{"formula": "lithium oxide Li₂O", "sg": "P4₂/mnm", "xc": "r²SCAN", "formation energy per atom [eV per atom]": -1.91, "expt.": "Li2O (anti-CaF2 type, Fm-3m): formation enthalpy = -599.1 kJ/mol"}
{"formula": "cesium aluminum chloride CsAlCl₄", "sg": "Pnma", "xc": "r²SCAN+rVV10", "computed direct band gap [eV]": 6.232}
{"formula": "intermetallic Co₃PtNi₂(11-20) surface", "sg": "P3m1", "case": "6.4 Å film", "xc": "HSE", "computed energy band gap [eV]": 0.00}
{"formula": "Na2CaZn2O4", "sg": "C2/m", "case": "neutral Zn interstitial, 27-atom cell, from the pure elements", "xc": "GGA-PBEsol", "formation enthalpy [eV]": 1.85}
{"formula": "intermetallic Y₃CuGa₂Al₃", "sg": "P31m", "case": "neutral Y on the Al site (Y_Al), 27-atom cell", "xc": "HSE12s", "electronic density of states near the Fermi level (within about 0.4 eV) [states/eV per atom]": 0.379}
{"formula": "TlLi₂I₂Cl", "sg": "I-42m", "xc": "GGA-PBEsol", "cell volume per atom [Å³ per atom]": 29.6}
{"formula": "strontium palladium silicide SrPd₂Si₂", "case": "film with its surfaces parallel to the (100) planes, about 8 Å thick, with Pt for the outermost Pd", "xc": "GGA-PBEsol", "electronic density of states near the Fermi level (within about 0.2 eV) [states/eV per atom]": 0.436}
{"formula": "cubic SnBaO₃", "case": "Ru at the Sn position (Ru_Sn), 1 in 8", "xc": "r²SCAN", "net spin magnetic moment per cell [μ_B]": 2.004, "largest on-site spin moment [μ_B]": 1.256}
{"formula": "PbCuK₂N₆O₁₂", "sg": "Fmmm", "xc": "PBEsol+DMFT", "largest local d moment surviving at long times in the paramagnet [μ_B]": 0.759, "max. instantaneous d moment [μ_B]": 0.907}
{"formula": "Zn₂Cs₂STe₂(010) surface", "sg": "C2/m", "case": "11.0 Å film", "xc": "HSE", "ionization energy [eV]": 4.91}
{"formula": "intermetallic TaW₄Mo₄(100) surface", "sg": "I4/mmm", "case": "4.7 Å film", "xc": "r²SCAN+SOC", "vacuum work function [eV]": 3.93}
{"formula": "intermetallic Co₃Pt₄Cu", "sg": "P4/mmm", "xc": "r²SCAN", "unit-cell parameter a [Å]": 2.695, "c [Å]": 14.73, "crystallographic density D_x [g/cm³]": 15.84, "average nearest-neighbor distance [Å]": 2.635, "shortest nearest-neighbor distance [Å]": 2.616}
{"formula": "Mg3HgTe3Se", "sg": "R3m", "xc": "HSE", "crystallographic density D_x [g/cm³]": 4.743, "average nearest-neighbor distance [Å]": 2.689, "unit-cell parameter a [Å]": 9.005, "c [Å]": 11.00, "average nearest-neighbor distance around Te (CN = 4) [Å]": 2.795, "average nearest-neighbor distance around Se (CN = 4) [Å]": 2.653}
{"formula": "hafnium niobium nitride Hf₄NbN₄", "sg": "I4/m", "case": "neutral Hf on the Nb site (Hf_Nb), 36-atom cell, from the pure elements", "xc": "PET-MAD-S 1.6 (machine-learned potential)", "formation enthalpy [eV]": -0.63}
{"formula": "platinum silver telluride Pt₄AgTe₈", "sg": "I-4m2", "xc": "vdW-DF-C09", "electronic density of states near the Fermi level (within about 0.4 eV) [states/eV per atom]": 0.432}
{"formula": "intermetallic FeIr₆Ga₅", "sg": "C2/m", "xc": "r²SCAN", "electronic density of states near the Fermi level (within about 0.4 eV) [states/eV per atom]": 0.467, "spin polarization around the Fermi energy [%]": -19.54, "largest on-site spin moment [μ_B]": 3.395}
{"formula": "Sn₂Pb₂SSe₃(110) surface", "sg": "P4mm", "case": "9.0 Å film", "xc": "GGA-PBEsol", "ionization energy [eV]": 4.24}
{"formula": "PoGa₂Se₄", "sg": "I4/m", "xc": "GGA-PBEsol", "total (electronic + ionic) dielectric constant": 16.3}
{"formula": "Nb2CoNi3", "sg": "P63/mmc", "case": "Fe substituting for Co, 1 in 6", "xc": "r²SCAN+rVV10", "electronic density of states near the Fermi level (within about 0.4 eV) [states/eV per atom]": 1.131, "spin polarization around the Fermi energy [%]": -5.53, "largest on-site spin moment [μ_B]": 2.926}
{"formula": "intermetallic YAgCuIn", "sg": "F-43m", "case": "neutral Cu on the Ag site (Cu_Ag), 32-atom cell, from the pure elements", "xc": "r²SCAN", "formation enthalpy [eV]": 0.03}
{"formula": "intermetallic MoCo₃(100) surface", "sg": "Pmmn", "case": "8.0 Å film", "xc": "r²SCAN+rVV10", "remark": "doubtful", "net magnetic moment μ [μB/atom]": 0.70}
{"formula": "tantalum tungsten molybdenum oxide Ta₂WMoO₁₁", "sg": "R3m", "xc": "HISS", "effective mass of electrons [m_0]": 0.73}
{"formula": "CaY3", "sg": "P-6m2", "case": "(11-20) surface, 5.4 Å film", "xc": "HISS", "remark": "doubtful: it includes the strain energy of another functional's geometry", "surface energy γ [J m-2]": 0.86}
{"formula": "intermetallic Pt₈Al(100) surface", "sg": "I4/mmm", "case": "12.4 Å film", "xc": "MEAM (force field)", "surface energy γ [J m-2]": 2.29}
{"formula": "indium chromium sulfide InCrS₃", "sg": "Cmc2₁", "case": "freestanding sheet, 2 layers", "xc": "r²SCAN+rVV10", "cleavage energy E_cl [J m-2]": 0.36}
{"formula": "D03-ordered AlFe₃", "case": "Zn at the Fe position (Zn_Fe) (next to 8 Fe), 1 in 24", "xc": "GGA-PBEsol", "substitutional energy [eV]": 0.43}
{"formula": "intermetallic Ti₈In(001) surface", "sg": "I4/mmm", "case": "3.9 Å film", "xc": "HSE", "remark": "doubtful: it includes the strain energy of another functional's geometry", "surface energy γ [J m-2]": 1.69}
{"formula": "intermetallic WMo₂Cr(110) surface", "sg": "P4mm", "case": "8.7 Å film", "xc": "r²SCAN", "average nearest-neighbor distance [Å]": 2.551, "distance between the top and bottom atomic planes of the slab [Å]": 6.572, "shortest nearest-neighbor distance [Å]": 2.456}
{"formula": "CaNi4Si2", "sg": "I4/mcm", "xc": "PET-OMat-S (machine-learned potential)", "cell volume per atom [Å³ per atom]": 13.6}
{"formula": "intermetallic TiRuNiAl", "sg": "F-43m", "case": "Mn at the Ni position (Mn_Ni), 1 in 8", "xc": "r²SCAN+rVV10", "substitutional energy [eV]": 0.03}
{"formula": "orthorhombic PtSi", "sg": "Pnma", "xc": "GGA-PBEsol", "electronic density of states near the Fermi level (within about 0.4 eV) [states/eV per atom]": 0.235}
{"formula": "Ba4SeTe3", "sg": "Pmmm", "case": "Bi substituting for Te (site 2 of 2), 1 in 12", "xc": "r²SCAN", "unit-cell parameter a [Å]": 4.890, "length of lattice vector b [Å]": 6.997, "c [Å]": 9.925, "mean dopant–neighbour distance over the 6 closest atoms [Å]": 3.530, "relative change in volume per atom [%]": 0.532}